First-principles data

Calculations on the reaction O-H* + SnMe4 → O-SnMe3* + CH4 (first ligand exchange) on bixbyite-structure In2O3(111) surface hydroxylated with 3.4 bridge-bonded OH per nm² (1.78 nm² cell) with HSE06-D3(BJ)//r2SCAN+rVV10 (remark: r2SCAN+rVV10 missed its lab check on barriers) yield an activation barrier from the adsorbed state of 1.06 eV, a saddle-point energy relative to the separated reactants of 0.23 eV, an energy barrier of the reverse surface reaction, from adsorbed products of 1.32 eV and a max(Ej − Ei) over all states i and later states j of the reaction path, including the desorbed state of 1.06 eV.
With ωB97M-V/C-PCM//B3LYP-D4, we obtain for Ge-Si bond breaking by HF(aq) in SiGe modeled as a GeH3-SiH3 cluster (3 further explicit waters, etchant at 1 mol/L, direct path with no adduct) (remark: this method missed its lab check; the change with temperature is unreliable; ωB97M-V's barriers for Ge and SiGe are far above those from measured etch rates) a log10(k_Eyring/s⁻¹) per bond at 80 °C with 1 mol/L etchant of -15.6.
With rev-vdW-DF2, we obtain for a single W-for-Rh substitution 0.5 Å deep in Si-terminated RhSi(011) (MnP prototype) (axes b < a < c) a z(W) − z(top atoms of clean surface) of -0.27 Å, an off-site displacement of W of 0.26 Å, a minimum W–Si interatomic distance of 2.42 Å, a minimum W–Rh interatomic distance of 2.80 Å, a QTAIM charge of W of 0.17 e and a greatest distance moved by a host atom of 0.13 Å.
Calculations on decomposition of adsorbed RhCl(CO)2 to adsorbed RhCl(CO) and adsorbed CO on Rh(111) with 3.0 preadsorbed Cl atoms per nm² (1.01 nm² cell) with harmonic transition-state theory on RPBE//rev-vdW-DF2 yield a log10 of the forward rate coefficient in s⁻¹ at 200 °C of 11.4, a log10 of the forward rate coefficient in s⁻¹ at 300 °C of 11.7, a log10 of the forward rate coefficient in s⁻¹ at 400 °C of 11.9, a base-10 logarithm of the per-site reverse rate constant in s⁻¹ at 300 °C and unit coverages of 6.7 and a log10 of the unblocked reaction probability per gas-surface encounter at 300 °C (no blocking by the layer) of 0.0.
Calculations on the reaction SiBr* + H* → HBr* + Si* on Mo(321) with r2SCAN+rVV10//rev-vdW-DF2 (remark: not checked against measurements) yield a reaction energy with each species adsorbed separately of 0.62 eV.
Calculations on a substitutional Si impurity at the Al site (Si_Al) in alpha-aluminium oxide [R-3c, No. 167] (charge +1, atom: Al with 6 O at 1.83 to 2.00 Å, 2.6 Å from the defect) with HSE06 ΔSCF on r2SCAN geometries (remark: such values missed their lab check, which had only other elements) yield an Al 2p BE shift vs. pristine crystal of 0.52 eV.
Calculations on gaseous Zr(CH2Ph)Cl3 (name: (benzyl)trichlorozirconium) with ωB97M-V//ωB97X-D3(BJ) yield a contribution of carbon 2p atomic orbitals to the molecular orbital that loses an electron on vertical ionization of 73 %, a contribution of zirconium 4d atomic orbitals to the molecular orbital that loses an electron on vertical ionization of 15 %, a contribution of chlorine 3p atomic orbitals to the molecular orbital that loses an electron on vertical ionization of 7 % and an RMS radius of the vertically ionized orbital of 2.2 Å.
With r2SCAN+rVV10, we obtain for N-substituted m-phase Hf0.5Zr0.5O2 (P21/c) with an anion-site N fraction of 3.12% and a compensating O-vacancy fraction of 1.56% (clamped to the polar phase's (001) plane at 0% biaxial strain, in its own lowest orientation, one quasi-random Hf16Zr16O61N2 cell) a mean net Bader charge of Hf of 2.70 e, a mean net Bader charge of Zr of 2.67 e, a mean net Bader charge of O of -1.35 e and a mean net Bader charge of N of -1.73 e.